Computed values

H-terminated Ge(111) (one H per surface Ge atom), etch step (*Ge)2Ge(OH)2 + H2O(g) + H2O(g) → (*Ge)Ge(OH)3 + *GeH + H2O(g) (H2O breaking the Ge-Ge back bond, with a second H2O as the proton's relay; once the site has reacted with 1 H2O), cell area 1.25 nm²; r2SCAN+rVV10; length of the new germanium–oxygen bond in the reaction product 1.78 Å; length of the new germanium–hydrogen bond in the reaction product 1.53 Å